Simulation summary

Q: What does r2SCAN give for the (110) surface of Er-Ir-Be compound ErIrBe₄ in F-43m, no. 216?
A: The work function is 3.75 eV.

Q: What does r2SCAN give for the (11-20) surface of θ-Ni2Si in P63/mmc (no spin)?
A: The work function is 5.09 eV.
Experimentally, Ni2Si (Pnma) has a work function of 4.9 eV.

Q: What does r2SCAN give for InRh$_3$Ca$_2$(10$\bar{1}$2) surface in P6$_3$/mmc?
A: The work function is 3.08 eV.

Q: What does r2SCAN give for Zr$_2$ScN$_3$(1 1 0) surface in I4/mmm?
A: The work function is 2.02 eV.